DFT results

compound	symmetry	system	method	remark	result
ZnTe	No. 216	Cd_Zn at the (111) intrinsic stacking fault, q = 0	r2SCAN	not checked against measurements	segregation energy (on the site nearest the fault plane, negative if bound) -0.023 eV; change in the fault energy per 1% of sites (estimated for a dilute random solution) -0.2 mJ/m²
Si(100)-2×1:H, with a single H on every dimer atom	-	reaction Si-H* + PH3 → Si-PH2* + H2, 1.18 nm² periodic slab, gas held at 10 Pa	transition-state theory on rev-vdW-DF2//r2SCAN+rVV10	this method missed its lab check on sticking probabilities; with estimated vibrations	log10 of the net rate per site in s⁻¹, ignoring competing reactions (150 °C) -20.6; log10 of the net rate per site in s⁻¹, ignoring competing reactions (250 °C) -16.4; log10 of the net rate per site in s⁻¹, ignoring competing reactions (350 °C) -13.5; log10 of the net rate per site in s⁻¹, ignoring competing reactions (450 °C) -11.4
CHCOH* on Ru(10-11)	-	-	rev-vdW-DF2	this method missed its lab check on binding energies	harmonic free energy of adsorption at 10 Pa (200 °C) -2.63 eV; harmonic free energy of adsorption at 10 Pa (300 °C) -2.35 eV; harmonic free energy of adsorption at 10 Pa (400 °C) -2.08 eV
amorphous SiO2 with 4.1 OH per nm²	-	reaction O-[C5H15N2Si]* + MoCl5 → O-MoCl4* + [C5H15N2Si]Cl at a full inhibitor layer of tris(dimethylamino)(methyl)silane (bound by SiMe(NMe2)3 + H* → SiC5H15N2* + C2H7N; 1.4 per nm²), 1.45 nm² cell, gas at 10 Pa	transition-state theory on r2SCAN+rVV10	not checked against measurements; one patch of a glass that a learned potential made; the adsorbed precursor is ionized, so this holds only at about one per cell; the slab has a lower form; with estimated vibrations	log10 of the prefactor of the reaction from the adsorbed state in s⁻¹ (400 °C) 12.2; log10 of the rate constant of the reaction from the adsorbed state in s⁻¹ (400 °C) -2.0
the gas-phase dissociation TiCl(NH2)3 → TiCl(NH2)2 + NH2	-	-	ωB97M-V//ωB97X-D3(BJ)	not checked against measurements	bond dissociation energy at 0 K 3.42 eV
the gas-phase dissociation RhF(OH)⁻ → RhF + OH⁻	-	-	ωB97M-V//ωB97X-D3(BJ)	not checked against measurements	dissociation energy at 0 K 3.79 eV
monocation [Cd(OH)(H2O)5]⁺ in water solution	-	geometry: octahedral, multiplicity: 1	ωB97M-V/SMD//B3LYP-D4 with no outer waters	-	HOMO energy -10.092 eV; LUMO energy (may be a diffuse state) 0.321 eV; continuum solvation energy -398.5 kJ/mol; dipole moment (about the center of mass) 12.52 D
gas-phase dissociative ionization e⁻ + AlPhCl2 → AlPhCl⁺ + Cl + 2 e⁻	-	-	r2SCAN-D4//ωB97X-D3(BJ)	not checked against measurements	thermochemical threshold energy at 0 K 11.95 eV
a-InGaZnO4 at a low density of 5.24 g/cm³	-	O atom (bonded to 2 Ga and 1 Zn; 2.93 Å from the defect) at an O vacancy holding one H (charge -1; as H on metal; the missing O was bonded to 2 Ga and 2 Zn; nearest metals Ga at 1.8 Å, Zn at 2.5 Å, Ga at 2.9 Å, In at 3.3 Å and Zn at 3.5 Å)	r2SCAN	not checked against measurements; a learned potential made the glass; it may ionize in a larger cell; metals trap two of the electrons, and in HSE06 such forms are almost never as stable as charge +1; includes a lasting rearrangement of the glass; without the cell's charged background, about 0.2 eV higher per unit of positive charge; with the core hole its sign may differ	initial-state O 1s binding-energy shift (relative to its element's mean in the defect-free film) 0.31 eV; initial-state O 1s binding-energy shift (relative to the same atom without the defect) -0.08 eV
indium gallium oxide (amorphous, 3 In per 1 Ga)	-	H atom (neighbours In at 1.97 Å (which has 6 O), In at 2.03 Å (5 O), In at 2.08 Å (4 O); nearest O at 2.61 and 2.62 Å) at an O vacancy holding two H (charge 0; as two H on metals; the missing O was bonded to 3 In; nearest metals In at 1.9 Å, In at 2.1 Å, In at 2.1 Å, In at 3.7 Å and In at 3.7 Å)	LAK on r2SCAN geometries	such values missed their lab check, which had only other elements; a learned potential made the glass	quadrupole coupling C_Q of ²H -0.038 MHz; field-gradient asymmetry η 0.23
interstitial H atom close to the interface of amorphous HfO2 with single-layer WSe2	-	z = 6.7 Å into a-HfO2 (z = 0 at interface 2), nearest bonded atoms 1 O at q = +1 and 2 Hf at q = -1	TASK	one site in one model; shallow levels aren't counted	stable charge with the Fermi level at the VBM of monolayer WSe2 1 e; stable charge with the Fermi level at the CBM of monolayer WSe2 -1 e
pristine C54 TiSi2(001)	-	C atom (bonded to 2 O and C, and to Si of the surface) of intact adsorbed acetic acid, adsorbed at an areal density of 0.64/nm²	PBEsol ΔSCF on r2SCAN+rVV10 geometries	its lab check passed, but had no case like this; the thin slab distorts; the surface is metastable, as it has a lower form	core-level C 1s binding energy (from the Fermi level, calibrated to one measured line) 287.31 eV
the gas-phase dissociation AsH2(NH2) → AsH2 + NH2	-	-	CCSD(T)//ωB97X-D3(BJ)	not checked against measurements	bond dissociation energy at 0 K 2.68 eV
bare TiN(100) surface	-	reaction [C4H9O3P]H* + HfCl4 → [C4H9O3P]HfCl3* + HCl at a full inhibitor layer of butylphosphonic acid (bound by BuPO3H2 → PC4H10O3* + ½ H2; 5.6 per nm²), 1.78 nm² periodic slab, gas held at 10 Pa	transition-state theory on r2SCAN+rVV10	not checked against measurements; from a constrained structure, not a true saddle; its electronic state is in doubt; with estimated vibrations	Arrhenius activation energy of the reaction from the adsorbed state (250 °C) 4.93 eV; log10 of the prefactor of the reaction from the adsorbed state in s⁻¹ (250 °C) 11.6; log10 of the rate constant of the reaction from the adsorbed state in s⁻¹ (250 °C) -35.9
one Ca atom on free-standing monolayer 1H-MoS2 with a vacancy of one Mo and three of its S neighbours (cut from the upper face)	-	where it lands from above	r2SCAN+rVV10	this method missed its lab check	height above the sheet's mid-plane 1.11 Å
an O vacancy in amorphous In-Ga-Zn oxide (In:Ga:Zn = 1:2:1)	-	mean over samples, Fermi level at the conduction band minimum, against ½O2	HSE06	a learned potential made the glass; not checked against measurements	lowest formation energy plus long-range migration barrier (charge +2) 3.95 eV
β-Si3N4(0001) with NH2 and NH coverages of 6.0 and 6.0 nm⁻²	-	etch step (*N)2TiF2 + H2O(g) → (*N)TiF2(OH) + *NH (H2O breaking the Ti-N back bond; once the site has reacted with 1 HF; Ti in place of the reacting Si atom; the site also has a dative bond to *NH2), simulation box with 1.50 nm² in-plane area	r2SCAN+rVV10	-	theoretical gap of the thin slab with its surface states (before the step) 2.51 eV; theoretical gap of the thin slab with its surface states (at the transition state) 2.30 eV; theoretical gap of the thin slab with its surface states (with the products adsorbed) 2.51 eV
F⁻ production by DEA to gas-phase C6F14 with CF3CF2CFCF2CF2CF3 as the neutral fragment	-	parent molecule: perfluorohexane	ωB97M-V//ωB97X-D3(BJ)	not checked against measurements	thermochemical threshold energy at 0 K 1.49 eV
gas-phase reaction Ta(NtBu)(OtBu)3 → Ta(NtBu)(OtBu)2 + OtBu	-	-	ωB97M-V//PBE0-D3(BJ)	not checked against measurements	bond dissociation enthalpy at 298 K 487.6 kJ/mol; Gibbs energy of reaction at 298 K and 1 bar 419 kJ/mol; Gibbs energy of reaction at 500 K and 1 bar 371 kJ/mol; Gibbs energy of reaction at 700 K and 1 bar 322 kJ/mol
clean (0001) facet of α-phase Al2O3	-	reaction HfCl4 → HfCl3* + Cl* (dissociative adsorption), slab model with a 1.37 nm² lateral cell	transition-state theory on r2SCAN+rVV10	this method missed its lab check on barriers	log10 of the rate constant of crossing the barrier in s⁻¹ (from the adsorbed state, 100 °C) 8.4; log10 of the rate constant of crossing the barrier in s⁻¹ (from the adsorbed state, 200 °C) 9.4; log10 of the rate constant of crossing the barrier in s⁻¹ (from the adsorbed state, 300 °C) 10.0; log10 of the rate constant of crossing the barrier in s⁻¹ (from the adsorbed state, 400 °C) 10.5
N_int in a W/o-Hf0.5Zr0.5O2/W capacitor with (001)-oriented electrodes	-	1.5 Å from the outermost atomic plane of the electrode at interface 1, 7.5×10¹³ cm⁻²	PBEsol	one site in one model	number of Bader electrons that the electrode gains from the defect -1.12; Bader charge of the N atom -1.55 e
an O vacancy near the interface of monoclinic HfO2(001) on amorphous SiO2	-	6.2 Å into the amorphous SiO2 from interface 2, at a site bonded to 2 Si	HSE06	one site in one model	net spin moment (charge state +1) 1 μB; shortest distance across the vacancy, Si-Si (charge state +1) 4.81 Å; largest Hirshfeld spin of one atom, on Si (charge state +1) 0.68 μB
a single Ta adatom on Cu(100)	-	-	r2SCAN+rVV10	functionals disagree on its spin	distance to the nearest Cu atom (at the easiest hop's saddle) 2.33 Å; height above the clean surface's outermost atom (at the easiest hop's saddle) 1.64 Å; Bader charge (at the easiest hop's saddle) 0.65 e; magnitude of its Hirshfeld spin moment (at the easiest hop's saddle) 1.74 μB
isolated neutral Be–Ba diatomic system	-	head-on impact, CM-frame energies, lowest electronic state obtained	scalar-relativistic MP2	not checked against measurements; less sure, as one determinant describes the pair poorly	distance of closest approach (at 3 eV) 2.028 Å; distance of closest approach (at 10 eV) 1.523 Å
Al	No. 225	substitutional-interstitial Cu-H pair (Cu on the Al site), 108-site supercell, pair separation 4.40 Å, 1 common host neighbor, H coordinated by 4 Al	PBEsol on rescaled r2SCAN geometries	not checked against measurements; takes r2SCAN's k-mesh correction, which is too large for this functional	binding energy (positive if they attract) 0.018 eV
V7Al45	No. 12	-	rev-vdW-DF2	-	harmonic enthalpy of formation at 298 K -0.155 eV/atom
gaseous GaMe3(CO)	-	name: carbonyltrimethylgallium	ωB97M-V//ωB97X-D3(BJ)	-	C 2p share of the orbital emptied by vertical ionization 75 %; Ga 4p share of the orbital emptied by vertical ionization 10 %; H 1s share of the orbital emptied by vertical ionization 7 %; C 2s share of the orbital emptied by vertical ionization 4 %; root-mean-square radius of the orbital emptied by vertical ionization 1.9 Å
WAl5	No. 182	(10-11) surface, outer planes as cut: Al/Al/Al/Al at depths of 0.0/0.3/0.6/0.9 Å, number 2 by rising energy of 2 such terminations, which differ deeper down	rev-vdW-DF2	not checked against measurements	work function 4.72 eV
bare NiAl(110) surface	-	C atom (bonded to H, N and C; one of 2 alike) of intact adsorbed pyridine, adsorbed at an areal density of 1.08/nm²	r2SCAN on r2SCAN+rVV10 geometries	-	Bader charge of C (ground state) 0.46 e; Bader charge of C (with the core hole, counting its charge) -0.77 e; adsorbate's gain of Bader electrons with the core hole (which overstates the charge transfer) 0.92
interstitial H2O (molecular or as 2 OH) in a-In-Ga-Zn-O with In:Ga:Zn = 2:1:1	-	at a site beside a void where it rests at charge 0 as two hydroxyls, with O bonded to Ga at 1.86 Å, Zn at 1.95 Å, and O bonded to Ga at 2.03 Å, Zn at 2.05 Å, In at 2.21 Å	DD-PBE0	a learned potential made the glass; not checked against measurements, and a related check on crystals missed; one site in one model	energy as two hydroxyls less that as the whole molecule -0.66 eV
an isolated pair of neutral Ca and Sn atoms	-	lowest electronic state found	scalar-relativistic r2SCAN	-	highest occupied orbital energy (1.2 Å apart) -3.87 eV; highest occupied orbital energy (1.3 Å apart) -3.73 eV; highest occupied orbital energy (1.4 Å apart) -3.62 eV; highest occupied orbital energy (1.5 Å apart) -3.53 eV; highest occupied orbital energy (1.6 Å apart) -3.45 eV; highest occupied orbital energy (1.8 Å apart) -3.28 eV
rutile-phase TiO2 containing 1 Al in place of Ti and 1 F in place of O per 8 formula units	-	pseudomorphic (110) film on SnO2, lowest-energy arrangement identified, space group P1, parent rutile axes, a ≤ b	PBEsol on r2SCAN+rVV10 geometries	not checked against measurements	mean Born effective charge of O along a -2.69 e; mean Born effective charge of O along b -2.62 e; mean Born effective charge of O along c -2.69 e; mean Born effective charge of F along a -1.60 e; mean Born effective charge of F along b -1.65 e; mean Born effective charge of F along c -1.43 e